Computed values

HSEsol gives tetragonal MnC4N6 [P42/mnm] (remark: not the ground state) a compression modulus of 32 GPa. HSE06 predicts that Lu_In in phi-In2Ag (site fraction 1/16) (remark: doubtful: it includes the strain energy of another functional's geometry) has a substitution energy E_sub of -0.9 eV. WC predicts that a neutral Sb vacancy in Au3Sb2 [P21/c] (30-atom cell, Sb-rich) (remark: doubtful: it includes the strain energy of another functional's geometry) has an energy of formation of 0.2 eV. mBEEF gives a (010)-oriented surface of orthorhombic Ga3NP2 [Imm2] (film thickness 21.9 Å) a CBM depth below vacuum of 5.0 eV. optB86b-vdW predicts that a (100)-oriented surface of tetragonal NiLaSiN [P4/nmm] (film thickness 5.7 Å) has a work function of 3.2 eV. r2SCAN predicts that As_Si in tetragonal RhSrGeSi2 [I4mm] (site fraction 1/10) has a substitution energy E_sub of -0.3 eV. HSE12 predicts that the (11-20) surface of MgCdTe2 [R3m] (11.4 Å film) has a calculated smallest valence-to-conduction band gap at the same k-point of 2.831 eV. PBEsol predicts that rhombohedral ZnRh2Ba [R-3m] has a density of states within about 0.2 eV of the Fermi energy of 0.665 states/eV per atom and a mean magnitude of the group velocity on the Fermi surface of 2.178 10⁵ m/s. HSEsol predicts that a (100)-oriented surface of tetragonal Cd3BeTe4 [I-42m] (film thickness 6.3 Å) has a calculated smallest valence-to-conduction band gap at the same k-point of 1.172 eV. PET-MAD-S 1.6 (machine-learned potential) gives monoclinic Al5NAs4 [Cm] a frequency of the lowest Γ-point optical mode (negative values denote imaginary frequencies) of 92.03 cm⁻¹. PBEsol+SOC gives Vac_O^{0} in triclinic ReK3C4N4O2 [P-1] (cell size N_atoms = 28) a M_tot per cell of 1.944 μB, a highest spin moment of any atom of 0.802 μB and a largest single-atom μ_orb (magnitude) of 0.031 μB. HSE06 predicts that Zr_Sc in hexagonal Zn2Ag3Sc [P63/mmc] (site fraction 1/6) has a density of states within about 0.4 eV of the Fermi energy of 0.434 states/eV per atom. r2SCAN predicts that Cr_Al in D03-ordered AlFe3 (site fraction 1/8) (remark: doubtful) has a unit cell dimension a of 5.776 Å, a mean distance between the dopant and its 8 nearest neighbours of 2.447 Å and a change in cell volume per atom of -0.096 %. PBEsol gives monoclinic Sn5Hf3B4N4 [Cm] a formation energy per atom of -0.2 eV/atom. SOGGA11 predicts that Se_Br in rhombohedral BeCsBr3 [R3m] (site fraction 1/27) has a M_tot per cell of 1 μB and a highest spin moment of any atom of 0.484 μB. BLYP predicts that a (10-10)-oriented surface of trigonal In2AuPd [P-3m1] (film thickness 7.3 Å) has a work function of 3.4 eV. r2SCAN gives Y substituting for La in LaCoIn5 [P4/mmm] (1 in 4) a unit cell dimension a of 4.611 Å, a unit-cell edge length c of 7.596 Å, a mean distance between the dopant and its 12 nearest neighbours of 3.256 Å and a change in cell volume per atom of -1.519 %. AM05 gives the (110) surface of CrPd4Au4 [I4/mmm] (11.9 Å film) (remark: not the ground state) a density of states within about 0.2 eV of the Fermi energy of 0.799 states/eV per atom, a spin polarisation near the Fermi level of 50.52 % and a highest spin moment of any atom of 3.176 μB. HSE12s predicts that a (11-20)-oriented surface of rhombohedral IrCuS2 [R-3m] (film thickness 7.1 Å) has a CBM depth below vacuum of 4.6 eV. r2SCAN predicts that a (11-20)-oriented surface of trigonal Sn3Ge4C [P3m1] (film thickness 6.1 Å) has a surface energy σ of 0.5 J m-2. SG4 predicts that Ta substituting for Y (site 2 of 2) in Y3Pd12In [P4/mmm] (1 in 6) has a density of states within about 0.4 eV of the Fermi energy of 0.569 states/eV per atom. v2-sregTM predicts that monoclinic ordered TiPtSe3.5Te0.5 [Pm] has a density of states within about 0.4 eV of the Fermi energy of 0.366 states/eV per atom. HSE06 predicts that the (010) surface of CsAu2P [Cmcm] (7.2 Å film) has a calculated band gap of 1.7 eV. r2SCAN predicts that tetragonal GaSc5Te4 [I4/m] has a density of states within about 0.4 eV of the Fermi energy of 0.497 states/eV per atom.